Within LDA on PBEsol geometries, C atoms dispersed at random in the lattice interstices of WSi2 (I4/mmm) (c = 3.2/100 per lattice site) (remark: the interstitials may not be on their most stable site) is found to have a density of states at the Fermi level of 0.12 states/(eV atom).
amorphous-phase W45N30O25 (from a melt-quench simulation) was studied in GGA-PBEsol (remark: not fully relaxed; a learned potential made the glass), where its density of states at the Fermi level equals 0.37 states/(eV atom).
Within r2SCAN on PBEsol geometries, randomly distributed Si_Hf substitutional defects in HfN (Fm-3m) (12.0 defects per 100 lattice sites, i.e. 24% of the Hf sublattice) (remark: the lattice partly rebuilt itself on relaxing; not fully relaxed) is found to have a density of states at the Fermi level of 0.24 states/(eV atom).
Within PBEsol on rescaled r2SCAN geometries, a self-supporting film (orientation (100), thickness 3.08 nm) of Ag (Fm-3m) (15-layer slab) is found to have a density of states at the Fermi level of 0.265 states/(eV atom).